Simulation summary

GaF2 (Pnma)
functional: DFT (r2SCAN)
mean atomic volume: 15 Å3/atom

Na2S2O7 (P-1)
functional: DFT (r2SCAN)
incompressibility: 32 GPa

Ac2MgSiN4 (P3121)
functional: hybrid DFT (HSE06)
theoretical minimum direct energy gap: 3.11 eV
theoretical Eg^SOC: 3.04 eV

(02-1) Ca3Ta2O8 surface (P-1)
functional: DFT (r2SCAN)
VBM depth below vacuum: 6.0 eV

Ba3BiBO3 (P63/mmc), H interstitial
functional: r2SCAN, against HSE06's band edges
donor energy level below the bottom of the conduction band: 1.40 eV
acceptor level above the VBM: 0.92 eV
depth of the defect's deepest level from the nearer band edge: 0.92 eV
formation energy of H_i⁺ at the VBM: 0.59 eV

Sc6Se5 (C2/m)
functional: DFT (r2SCAN)
formation enthalpy: -1.6 eV atom⁻¹

FeGa7N8 (P3m1)
functional: DFT (r2SCAN)
total magnetic moment per atom: 0.0 Bohr magnetons per atom

BaZn3O4 (P21/m)
functional: HSEsol
formation enthalpy: -1.8 eV atom⁻¹